Simulation summary

Calculations on trigonal BaMg5As4 (space group P-3m1) with r2SCAN yield a lattice contribution to the thermal conductivity along a at room temperature (Boltzmann transport, r2SCAN functional) of 1.45 W/m-K, a lattice thermal cond. κ_latt ∥ b (T = 300 K, r2SCAN, Boltzmann eq.) of 1.45 W/m-K, a κph ∥ c (300 K, BTE, r2SCAN) of 1.36 W/m-K, a Λ50 at room temperature (phonon BTE, r2SCAN) of 6.3 nm, a directionally averaged lattice thermal conductivity κl at room temperature for a monoisotopic composition (Peierls–Boltzmann equation, r2SCAN) of 1.44 W/m-K and a four-phonon scattering fraction for heat-carrying modes at room temperature from the Boltzmann transport equation with r2SCAN of 17.7 %.
With HSE06, we obtain for trigonal PbSn2PoTe2 (space group P3m1) a calculated direct band gap of 0.43 eV.